DFT results

KCmO₂ (R3̄m) by DFT (r2SCAN) => M_tot 0.00 μB per formula unit
BaSrCmNbO6 (P-1) by DFT (r2SCAN) => M_tot 0.00 μB per formula unit
Al₂PuCmO₆ (Cm) by DFT (r2SCAN) => M_tot 2 μB per formula unit, net magnetization 0.22 T
Cs₂LiCmI₆ (Fm3̄m) by r2SCAN+rVV10 => M_tot 7 μB per formula unit, net magnetization 0.19 T
CeCmBr6 (Amm2) by r2SCAN+rVV10 => M_tot 0.00 μB per formula unit
CmSeBr (P21/c) by r2SCAN+rVV10 => M_tot 0.00 μB per formula unit
Rb₃CmAt₆ (C2) by r2SCAN+rVV10 => M_tot 7 μB per formula unit, net magnetization 0.15 T
Rb₂CmO₃ (C2/m) by DFT (r2SCAN) => M_tot 6 μB per formula unit, net magnetization 0.62 T, spin polarization at the Fermi level 100 %
CmFePO (P4/nmm) by DFT (r2SCAN) => M_tot 0.00 μB per formula unit
YCm₄N₅ (I4/m) by DFT (r2SCAN) => M_tot 27.99 μB per formula unit, net magnetization 2.08 T, spin polarization at the Fermi level 63 %
Ra2Ag5CmS6 (C2/m) by DFT (r2SCAN) => M_tot 0.00 μB per formula unit
Ba2CmTaO6 (R-3) by DFT (r2SCAN) => M_tot 0.00 μB per formula unit
Pt₂Cm₅O₁₂ (C2/m) by DFT (r2SCAN) => M_tot 0.00 μB per formula unit
RbMnCmWO₆ (P2₁) by r2SCAN+U => M_tot 2 μB per formula unit, net magnetization 0.16 T
NaCmSe₂ (R3̄m) by r2SCAN+rVV10 => M_tot 0.00 μB per formula unit
Cm₂SiI₂ (P3̄m1) by r2SCAN+rVV10 => M_tot 14 μB per formula unit, net magnetization 0.97 T, spin polarization at the Fermi level 100 %
CmAt₃ (R3̄) by r2SCAN+rVV10 => M_tot 0.00 μB per formula unit
K2Cm2Ti3O10 (I4/mmm) by DFT (r2SCAN) => M_tot 0.00 μB per formula unit
Cu2CmO4 (I41/a) by DFT (r2SCAN) => M_tot 0.00 μB per formula unit
Pb2Cm2O7 (Fd-3m) by DFT (r2SCAN) => M_tot 0.00 μB per formula unit
CmAg₅ (F4̄3m) by DFT (r2SCAN) => M_tot 7.41 μB per formula unit, net magnetization 0.73 T, spin polarization at the Fermi level -30 %
La₃CmO₇ (Cmcm) by DFT (r2SCAN) => M_tot 5 μB per formula unit, net magnetization 0.33 T
RaMn₂Cm₂O₇ (I4/mmm) by r2SCAN+U => M_tot 0.00 μB per formula unit
K₂CmF₇ (C2/c) by DFT (r2SCAN) => M_tot 5 μB per formula unit, net magnetization 0.39 T
Ba₂CmF₈ (C2/m) by DFT (r2SCAN) => M_tot 6 μB per formula unit, net magnetization 0.41 T
BaCm2F8 (C2/m) by DFT (r2SCAN) => M_tot 0.00 μB per formula unit
Ba2CmIrO6 (Fm-3m) by DFT (r2SCAN) => M_tot 5 μB per formula unit, net magnetization 0.39 T, spin polarization at the Fermi level 100 %
PaCmO4 (R-3m) by DFT (r2SCAN) => M_tot 0.00 μB per formula unit
Ba2GdCmO6 (Fm-3m) by DFT (r2SCAN) => M_tot 0.00 μB per formula unit
Y2CmN3 (P-3m1) by DFT (r2SCAN) => M_tot 7 μB per formula unit, net magnetization 0.90 T, spin polarization at the Fermi level 94 %
NaCm(SeO4)2 (P-1) by DFT (r2SCAN) => M_tot 0.00 μB per formula unit
LaCr₂CmO₆ (Pmc2₁) by r2SCAN+U => M_tot 0.00 μB per formula unit